Calculated properties

GaAl3In2As4P2 (space group Cm) was studied in LDA (remark: doubtful: it includes the strain energy of another functional's geometry), where its E_form equals -0.35 eV/atom.
Within MS2, Al2PtSr (space group R3m) is found to have an E_form of -0.69 eV/atom.
Within HSE06, chalcopyrite-ordered GaInAs2 (remark: doubtful: it includes the strain energy of another functional's geometry) is found to have an E_form of -0.40 eV/atom.
Within AM05, Au2Pd (space group I4/mmm) is found to have an E_form of -0.06 eV/atom.
SnAu2BaTe2Se2 (space group C2) was studied in BEEF-vdW, where its E_form equals -0.65 eV/atom.
PbTiZrO2 (space group Cmcm) was studied in LDA (remark: doubtful), where its E_form equals -2.33 eV/atom.
Within r2SCAN, Zn5CdMgSe7 (space group R3m) is found to have an E_form of -0.91 eV/atom.
Ga3InAs2P2 (space group Amm2) was studied in PBEsol, where its E_form equals -0.29 eV/atom.
Within r2SCAN, BiYLu2O6 (space group R3) is found to have an E_form of -3.17 eV/atom.
Within HSE06, Mn7Co (space group Fm-3m) (remark: doubtful) is found to have an E_form of 0.18 eV/atom.
Within r2SCAN, ZnPdLaCa (space group Amm2) is found to have an E_form of -0.55 eV/atom.
Within LDA, SnAgBaNaTeS3 (space group P1) (remark: doubtful: it includes the strain energy of another functional's geometry) is found to have an E_form of -0.93 eV/atom.